ClF3 adsorbed on the hydroxylated monoclinic HfO2 (001) surface (7.6 bridging OH/nm²) (coverage 0.95 per nm², reacted: split into F2Cl (on Hf and O) and F (on Hf), 1 Cl-F bond opened) was studied in rev-vdW-DF2//r2SCAN+rVV10 (remark: not checked against measurements; other products may be lower), where its reactive adsorption energy E_ads vs. gas-phase adsorbate (more negative = stronger binding) equals -2.25 eV.
The band of the O-H stretch of OH bonded to Hf and Si (one mode per cell) at the reacting site before the step Hf-O-H* + GaMe3 → Hf-O-GaMe2* + CH4 (earlier: HfCl4 binds at O-H and loses Cl as HCl, then H2O replaces the grafted group's Cl with OH, releasing HCl (three times)) on α-cristobalite SiO2(101) with 4.9 single silanols per nm² (1.6 nm² cell) was studied in r2SCAN+rVV10, where its mean bond distance of the stretching bonds equals 0.969 Å and its Cartesian interatomic force constant along the bond equals 46.2 eV/Å².
An Er-on-Si substitution in 4H-silicon carbide (4H, site Si_k, q = +1, 2S = 2, n_def = 1 × 10²⁰ cm⁻³, no phonon-carrier scattering) was studied in PBEsol (partly with r2SCAN force constants) + T-matrix and Boltzmann transport (remark: the same calculation in r2SCAN missed its lab check on dopants that give free carriers; the defect's scattering is probably a little low; leaves out scattering by the defect's spin or reorientation; rough, as its electronic state depends on the k-points; sensitive to a small gap between the defect's levels), where its mode-averaged phonon-defect scattering rate at 2 THz with only the interatomic force constants (IFCs) perturbed equals 1.2 ns⁻¹, its mode-averaged phonon-defect scattering rate at 3 THz with only the interatomic force constants (IFCs) perturbed equals 9.1 ns⁻¹, its mode-averaged phonon-defect scattering rate at 4 THz with only the interatomic force constants (IFCs) perturbed equals 78 ns⁻¹, its mode-averaged phonon-defect scattering rate at 6 THz with only the interatomic force constants (IFCs) perturbed equals 180 ns⁻¹, its mode-averaged phonon-defect scattering rate at 8 THz with only the interatomic force constants (IFCs) perturbed equals 110 ns⁻¹ and its mode-averaged phonon-defect scattering rate at 12 THz with only the interatomic force constants (IFCs) perturbed equals 80 ns⁻¹.
Within HSE06 on r2SCAN geometries, a Ga atom (bonded to 4 O; to 5 O without the defect; 3.81 Å from the defect) at an O vacancy holding one H (charge +1; as H on metal; the missing O was bonded to 3 Ga; nearest metals Ga at 2.0 Å, Ga at 2.1 Å, Ga at 2.2 Å, In at 3.5 Å and In at 3.7 Å) in amorphous In-Ga oxide (In:Ga = 1:5) (remark: such values missed their lab check; a learned potential made the glass) is found to have a gallium-71 quadrupolar coupling C_Q of 29.2 MHz.
Within rev-vdW-DF2, an ordered monolayer of the alkene C13H24 (Si-H* + R-CH=CH2 → Si-CH2CH2R*, R = undec-10-enyl) on Si(111), with one H on each top Si atom (3.91 molecules per nm², 2 per cell) (remark: not checked against measurements) is found to have an energy of reaction per attached molecule starting from the unfunctionalised substrate and the gas (negative if downhill) of -2.25 eV and a ΔE_rxn per unit area (vs uncoated surface + gas, negative if exothermic) of -8.8 eV/nm².
NbBr5* on NbSi2(10-12) (Si-terminated) with 16.9 Nb per nm² pre-adsorbed (surface cell area 1.53 nm²) was studied in optB88-vdW//rev-vdW-DF2 (remark: the same calculation in rev-vdW-DF2 missed its lab check on clean surfaces; the surface itself rearranges; a bond is so stretched that an adsorbate may be little more than its pieces; the layer rearranges into a lower form than its reference; an adsorbed state may be short-lived; it may split as it lands; the layer is metastable), where its Ead (negative = bound) equals -6.68 eV.
Within PBEsol on r2SCAN geometries, the recoil ejection of F from the surface of hydroxylated α-Al2O3(0001), with 15.3 bridging OH per nm², then modified (added HF: 0.7 per nm²) (kick along the outward normal to the F atom, which has 2 F-Al bonds to the surface and lies 3.22 Å below the highest atom, 1.37 nm² cell at 0 K) (remark: not checked against measurements) is found to have a vertical dissociation energy for removing a neutral fluorine atom at fixed geometry of 7.84 eV.
an interstitial nitrogen impurity just beneath the (10-10) face of ruthenium (weakest-bound of 7 N_ads per cell (10.1 nm⁻²) taken to its lowest-energy site with depth between 2.15 and 4.3 Å, the rest remaining N_ads) was studied in rev-vdW-DF2, where its N height above the topmost atoms of the clean surface equals -3.65 Å, its shortest N–Ru distance equals 1.96 Å, its distance between N and its nearest N neighbour in the adsorbed layer equals 4.53 Å and its Bader effective charge of N equals -1.00 e.
Within optB88-vdW//rev-vdW-DF2, the reaction 7 Ti5Si3(s) + SiH3N(CH3)2(g) → 11/2 Ti5Si4(s) + 9/2 TiH2(s) + 2 TiC(s) + TiN(s) (remark: not checked against measurements) is found to have a ΔE_rxn (electronic) of -10.10 eV, a ΔrG at 200 °C, pi = 1 bar for every gas of -8.92 eV, a ΔrG at 300 °C, pi = 1 bar for every gas of -8.58 eV and a ΔrG at 400 °C, pi = 1 bar for every gas of -8.24 eV.
An Au-on-Ge substitution in tetragonal germania (total spin moment of 1 μB in the 0 charge state and 2 μB in the -1 charge state) was studied in DD-r2SCAN, where its (0/1−) CTL above the VBM equals 3.06 eV and its (0/1−) CTL below the CBM equals 1.94 eV.
Within LAK ΔSCF on r2SCAN geometries, a Ga atom (with a share of the trapped electrons; neighbours O at 1.86, 1.90 and 1.91 Å; nearest metal Ga at 2.61 Å; 3.68 Å from the defect) at interstitial H (charge -1; as a hydroxyl; nearest metals Ga at 2.4 Å, Ga at 2.6 Å, Zn at 2.7 Å, Ga at 3.0 Å and Ga at 3.2 Å) in a-GaZnO (Ga:Zn = 5:1) (remark: not checked against measurements; a learned potential made the glass; metals trap two of the electrons; includes a lasting rearrangement of the glass; without the cell's charged background, about 0.2 eV higher per unit of positive charge) is found to have a core-electron binding energy shift ΔCEBE of Ga 2p from the Ga mean in the defect-free film of -0.47 eV.
Within r2SCAN meta-GGA, an In atom (with a share of the trapped electrons; neighbours O at 2.13, 2.17, 2.18 and 2.25 Å; nearest metal In at 3.07 Å; 1.74 Å from the defect) at an O vacancy (charge 0; the missing O was bonded to 4 In; nearest metals In at 1.7 Å, In at 2.2 Å, In at 2.4 Å, In at 2.8 Å and In at 3.3 Å) in a-InGaO (In:Ga = 3:1) (remark: such values missed their lab check, which had only other elements; a learned potential made the glass; it may ionize in a larger cell; the sign means little, as η is near 1) is found to have a ¹¹⁵In nuclear quadrupole coupling constant (C_Q) of 190 MHz and an electric-field-gradient (EFG) asymmetry η of 0.93.
An O atom (neighbours Ga at 1.80 Å (which has 4 O), Zn at 1.91 Å (5 O), Zn at 1.92 Å (4 O)) in amorphous mixed oxide of indium, gallium and zinc in the atomic proportions 3:2:1 (undefected host, quenched structure no. 5, broadening width 1 eV, energies corrected to reproduce the experimental peak in ZnO) was studied in LAK with a full core hole on r2SCAN geometries (remark: not checked against measurements; a learned potential made the glass), where its O K-edge absorption intensity at the top of peak 1 of 2 (as a cross section) equals 1.23 Mb and its O K-edge XAS peak cross-section (peak 2 of 2) equals 0.63 Mb.
Within DFT (PBEsol), a Si-on-B substitution adjacent to an O-on-N substitution in h-boron nitride (P63/mmc) (C1-symmetric configuration, charge -2, at the experimental lattice) is found to have a minimum O-B bond distance at the defect site of 1.362 Å.
Within r2SCAN on HSE06 geometries, a N-on-O substitution adjacent to a B-on-Si substitution in zircon-type hafnium orthosilicate (charge +3, spin 1/2, about C1 symmetry, nucleus: N with 1 O at 1.17 Å, part of the defect and with the most spin) is found to have an e²Qq/h (¹⁴N) of 6.89 MHz and a N↑ − N↓ in the atom's Voronoi cell of 0.702 electrons.
a bilayer of GaSe-type GaInTe2 (Te-Ga-In-Te from the bottom) on GaSe-type GaInTe2 (Te-In-Ga-Te from the bottom) in AbbA AbbA stacking (stacking listed bottom to top, anions in uppercase) was studied in r2SCAN+rVV10 (remark: not checked against measurements), where its stacking energy relative to AbbA BccB equals 92.53 meV per unit cell and its vertical separation between the closest atomic planes of neighboring layers equals 4.341 Å.
Within PBEsol on HSE06 geometries, a Zr-on-Al substitution adjacent to a Zr-on-Al substitution in aluminum nitride (AlN) (charge +1, spin 1/2, about Cs symmetry, nucleus: Al with 4 N at 1.86 to 1.90 Å, 3.15 Å from the atom with the most spin, mean of 2 alike) (remark: the isotropic part lacks core polarization) is found to have a ²⁷Al Fermi contact coupling A_iso of 15.5 MHz and an axial part b of the aluminum-27 hyperfine interaction (A∥ = A_iso + 2b) of 0.71 MHz.
Within ωB97M-V with measured sublimation enthalpies, the reaction MoCl5(g) + 5/3 Al(CH3)3(g) → Mo(s) + 5/3 AlCl3(g) + 5/2 C2H6(g) (remark: this method missed its lab check) is found to have a ΔH(298 K) of reaction of -7.43 eV.
Within rev-vdW-DF2, the reaction Ti(CH3)2* + H* → Ti(CH3)* + CH4* on Si/Ti-terminated Ti5Si3(0001) (remark: this method puts whole depositions too far uphill; the program warned about an electronic state) is found to have a reaction energy for separately adsorbed reactants and products of 1.28 eV.
Within binary-encounter-Bethe (BEB) theory on G0W0 levels//ωB97X-D3(BJ), gaseous CH2ClCH2Cl (name: 1,2-dichloroethane) (remark: not checked against measurements) is found to have a ⟨σ_ion v⟩ for Maxwellian electrons at kT_e = 2 eV of 2e-16 m³/s, a ⟨σ_ion v⟩ for Maxwellian electrons at kT_e = 3 eV of 2e-15 m³/s, a ⟨σ_ion v⟩ for Maxwellian electrons at kT_e = 5 eV of 1.5e-14 m³/s and a ⟨σ_ion v⟩ for Maxwellian electrons at kT_e = 10 eV of 8.2e-14 m³/s.
Within HSE06 hybrid DFT, a Ru-on-Cd substitution in cadmium telluride (CdTe) (total spin moment of 0 μB in the +2 charge state and 1 μB in the +1 charge state) (remark: such values missed their lab check) is found to have a relaxation energy in charge state +2, from the equilibrium geometry of charge state +1 of 0.28 eV, a Huang–Rhys factor for lattice relaxation after the charge-state change +1 → +2, evaluated in charge state +2 of 32, an effective vibrational quantum ħΩ at charge +2 along the generalized coordinate Q between charge states +2 and +1 of 8 meV, a relaxation energy in charge state +1, from the equilibrium geometry of charge state +2 of 0.30 eV, a Huang–Rhys factor for lattice relaxation after the charge-state change +2 → +1, evaluated in charge state +1 of 32 and an effective vibrational quantum ħΩ at charge +1 along the generalized coordinate Q between charge states +2 and +1 of 9 meV.
The ligand transfer F* + SiH2Cl2 → Cl* + SiH2FCl, which hands Cl to a top Ga atom (originally bonded to 3 F and 2 O) on fluorinated β-Ga2O3 (010) surface with an F coverage of 11.6 nm⁻² (1.37 nm² surface cell) was studied in RPBE//r2SCAN+rVV10 (remark: not checked against measurements; the ligand ends on another atom; the surface is metastable, as it has a lower form), where its E_rxn, isolated reactants to isolated products equals -0.58 eV and its desorption energy (E_des) of the gas-phase product equals -0.61 eV.
Within r2SCAN-D4//ωB97X-D3(BJ), Ta(OH)2I3 + H2O → Ta(OH)3I2 + HI (gas-phase protonolysis) (remark: the same calculation in ωB97M-V missed its lab check on activation energies) is found to have a singlet TS enthalpy at 298 K with respect to the isolated reactants (step 1 of 2) of -17.8 kJ/mol.
amorphous indium gallium zinc oxide (In:Ga:Zn = 1:1:4 in atomic ratio) with interstitial oxygen (site whose q = 0 optimized structure is a peroxide, cation distances 2.00 Å (Zn) and 2.20 Å (In) for one O, 1.97 and 1.99 Å (both Zn) for the other) was studied in HISS (remark: a learned potential made the glass; not checked against measurements, and a related check on crystals missed; one site in one model; includes a lasting rearrangement of the glass), where its (0/2−) CTL below the CBM equals 1.36 eV and its (0/2−) CTL above the VBM equals 1.94 eV.